Simulation summary

HSE06+D3(BJ) predicts that a freestanding sheet of ordered In₀.₇₅Ga₀.₂₅Te₀.₂₅Se₀.₇₅ in No. 6 (1L nanosheet) (remark: doubtful: it includes the strain energy of another functional's geometry) has a heat of formation of -0.44 eV atom⁻¹.